Crystal; Symmetry; observed; Method; Shear modulus [GPa]; Young's modulus [GPa]
HfMoN3; Cmcm; -; r²SCAN; 153; 393
LiLa2YTa2O8F4; P2/c; -; r²SCAN; 42; 112
Ti6N7; P-3m1; -; r²SCAN; 178; 442
W5Re2C7; Amm2; -; PBEsol; 307; 741
Be3PON3; Cmc2_1; -; r2SCAN+rVV10; 187; 443
Sr7Bi2S10; C2; -; r2SCAN+rVV10; 26; 66
LiCoAl2; Fm-3m; -; r²SCAN; 76; 187
LuNi4Ag; F-43m; -; r²SCAN; 77; 199
Tc3NiPd2; Pmmn; -; r²SCAN; 103; 273
TlZnBO3; P-1; -; r²SCAN; 14; 33
MgHfS2; P6_3/mmc; -; r²SCAN; 78; 191
LiPd3O4; Pmmm; -; r²SCAN; 35; 97
CoNi6Ge; Fm-3m; -; r²SCAN; 93; 243
CoNiAlSi2; P3m1; -; r²SCAN; 102; 258
PdSbO4; P2_12_12; -; r²SCAN; 69; 185
Zr2Co2Ga3Al7; Pmm2; -; r²SCAN; 82; 201
NaMgP; P4/nmm; -; r²SCAN; 25; 62
RhBO3; P-62c; -; r²SCAN; 82; 213
Ta13O33; C2/m; -; r²SCAN; 69; 184
Ni20GaGe2B6; Fm-3m; -; r²SCAN; 80; 216
AgZn2AlSe3S; Cm; -; r2SCAN+rVV10; 24; 65
Sc2TiWN5H; P1; -; r²SCAN; 145; 353
CaMgO2; Pmmn; -; r²SCAN; 93; 226
CO2; Cmce; CO2 (solid, Pa-3): Young's modulus = 13.12 GPa (80 K); r2SCAN+rVV10; 6; 15
Si15C12N4; I-43m; -; r²SCAN; 180; 423
BeHfTe; Cmcm; -; r2SCAN+rVV10; 39; 95
Sc3Zr6Al2Ge6Te; Pmmn; -; r2SCAN+rVV10; 62; 154
Zr4Al2C5; P-3m1; -; r²SCAN; 146; 352
Cs2AgUBr6; I4/m; -; r2SCAN+rVV10; 6; 17
Mg3CdBeTe5; P2_1; -; r2SCAN+rVV10; 16; 43
K3Pd8Hg; P6_3/mmc; -; r²SCAN; 32; 84
La3Zn22; I4_1/amd; -; r2SCAN+rVV10; 53; 132